DFT results

[r2SCAN] θ-iron carbide, (121) surface plane: surface energy = 2.19 J/m²
[r2SCAN] NaIrF6 (R-3): formation energy = -2.08 eV per atom
[r²SCAN+U] Cr₄FeMgO₈ (F4̄3m, no. 216) (remark: the magnetic order is undecided): largest atomic moment = 3.31 μB, magnetisation = 0.16 T
[r2SCAN] ordered Hg₀.₅Zn₀.₅O (R3̄m, no. 166): density = 9.20 g/cm³, energy above competing phases = 58 meV/atom, cohesive energy = 2.87 eV/atom
[r2SCAN] ordered Mg₀.₅Zn₀.₅S (P4̄m2, no. 115): bulk modulus = 68 GPa
[r2SCAN] Al₃Si₂P₃ (R3m, no. 160): density = 2.32 g/cm³, energy above competing phases = 166 meV/atom, cohesive energy = 4.18 eV/atom
[r²SCAN+rVV10] Na₂H₄Te₂O₇ (P1̄, no. 2): formation energy = -1.33 eV per atom
[r2SCAN] Pd2S3 (Pmmn): electronic permittivity by r2SCAN = 9.83